wurtzite AlN (space group P63mc), Li on Al's site next to a vacancy of N, charge +2, spin 1/2, about Cs symmetry, nucleus: Li with 3 N at 1.86 to 2.20 Å, part of the defect, 2.2 Å from the atom with the most spin | DD-PBE0 on HSE06 geometries | a_iso(⁷Li) -11.9 MHz | ⁷Li dipolar hyperfine coupling T (A∥ = a_iso + 2T) 3.49 MHz | quadrupole coupling constant χ(⁷Li) 0.53 MHz | spin density integrated over the atom's Voronoi cell 0.032 electrons